DFT results

Calculations on Au$_9$Fe$_7$ (I4/mmm) with EAM (force field) (remark: not the ground state; doubtful: it relaxed to a cell whose proportions differ from the given one's by over 8%) yield a Voigt–Reuss–Hill shear modulus of 34.91 GPa, a Young's modulus E in the Hill approximation of 97.93 GPa, an elastic constant C$_{11}$ of 246.8 GPa, an elastic constant C$_{12}$ of 95.27 GPa, an elastic constant C$_{13}$ of 161.5 GPa and an elastic constant C$_{33}$ of 180.1 GPa. With MACE-MPA-0 (machine-learned potential), we obtain for Al$_4$Ni$_2$IrRh (Pmm2) a Voigt–Reuss–Hill shear modulus of 78.51 GPa, a Young's modulus E in the Hill approximation of 207.6 GPa, a Poisson's ratio (Hill) of 0.322, a longitudinal wave velocity of the polycrystalline aggregate of 5.979 km/s, a polycrystalline transverse sound velocity of 3.062 km/s and a Debye temperature (elastic) of 435.4 K. Calculations on LaHBrI (P-3m1) (lattice fixed to that of YHBrI) with rev-vdW-DF2 yield a Voigt–Reuss–Hill shear modulus of 21.87 GPa, a Young's modulus E in the Hill approximation of 56.66 GPa, an elastic constant C$_{11}$ of 113.4 GPa, an elastic constant C$_{12}$ of 39.95 GPa and an elastic constant C$_{13}$ of 20.67 GPa. Calculations on Cd$_3$SeTe$_2$ (C222) with PET-OMAD-S (machine-learned potential) yield a Voigt–Reuss–Hill shear modulus of 17.95 GPa, a Young's modulus E in the Hill approximation of 48.00 GPa, a Poisson's ratio (Hill) of 0.337, a longitudinal wave velocity of the polycrystalline aggregate of 3.345 km/s, a polycrystalline transverse sound velocity of 1.660 km/s and a Debye temperature (elastic) of 181.5 K. Calculations on InCs$_2$Cl$_5$ (P4/mmm) with PBEsol yield a Voigt–Reuss–Hill shear modulus of 6.32 GPa, a Young's modulus E in the Hill approximation of 16.11 GPa, an elastic constant C$_{11}$ of 20.17 GPa, an elastic constant C$_{12}$ of 2.07 GPa and an elastic constant C$_{13}$ of 6.39 GPa. With PET-OMat-S (machine-learned potential), we obtain for Al$_4$PtSi (P4/mmm) a Voigt–Reuss–Hill shear modulus of 37.50 GPa, a Young's modulus E in the Hill approximation of 98.97 GPa, an elastic constant C$_{11}$ of 151.8 GPa, an elastic constant C$_{12}$ of 65.74 GPa, an elastic constant C$_{13}$ of 69.62 GPa and an elastic constant C$_{33}$ of 115.3 GPa. Calculations on Al$_6$PdCa (P4/mmm) with PET-OMAD-S (machine-learned potential) yield a Voigt–Reuss–Hill shear modulus of 38.70 GPa, a Young's modulus E in the Hill approximation of 98.64 GPa, an elastic constant C$_{11}$ of 119.5 GPa, an elastic constant C$_{12}$ of 36.14 GPa, an elastic constant C$_{13}$ of 56.55 GPa and an elastic constant C$_{33}$ of 121.7 GPa. Calculations on ZnIr$_7$ (Fm-3m) with HSE06 yield a Voigt–Reuss–Hill shear modulus of 204.9 GPa, a Young's modulus E in the Hill approximation of 514.9 GPa, an elastic constant C$_{11}$ of 564.0 GPa, an elastic constant C$_{12}$ of 246.7 GPa, an elastic constant C$_{44}$ of 243.1 GPa and a Poisson's ratio (Hill) of 0.257. With MACE-MPA-0 (machine-learned potential), we obtain for CuNi$_6$Pt (P4/mmm) a Voigt–Reuss–Hill shear modulus of 89.04 GPa, a Young's modulus E in the Hill approximation of 232.2 GPa, an elastic constant C$_{11}$ of 272.5 GPa, an elastic constant C$_{12}$ of 159.5 GPa, an elastic constant C$_{13}$ of 162.4 GPa and an elastic constant C$_{33}$ of 263.7 GPa. Calculations on Zr$_2$Ta$_3$CN$_4$ (P3m1) with PET-OMat-S (machine-learned potential) yield a Voigt–Reuss–Hill shear modulus of 154.8 GPa, a Young's modulus E in the Hill approximation of 388.3 GPa, an elastic constant C$_{11}$ of 478.2 GPa, an elastic constant C$_{12}$ of 135.8 GPa, an elastic constant C$_{13}$ of 134.1 GPa and an elastic constant C$_{33}$ of 620.5 GPa. With PBEsol, we obtain for NiPtTi$_2$Si$_2$ (R3m) a Voigt–Reuss–Hill shear modulus of 82.54 GPa, a Young's modulus E in the Hill approximation of 213.8 GPa, an elastic constant C$_{11}$ of 287.4 GPa, an elastic constant C$_{12}$ of 121.5 GPa, an elastic constant C$_{13}$ of 109.6 GPa and an elastic constant C$_{33}$ of 310.7 GPa. Calculations on Co$_5$Fe$_3$ (Pmmm) with MACE-MPA-0 (machine-learned potential) yield a Voigt–Reuss–Hill shear modulus of 89.08 GPa, a Young's modulus E in the Hill approximation of 233.3 GPa, a Poisson's ratio (Hill) of 0.309, a longitudinal wave velocity of the polycrystalline aggregate of 6.234 km/s, a polycrystalline transverse sound velocity of 3.274 km/s and a Debye temperature (elastic) of 482.3 K.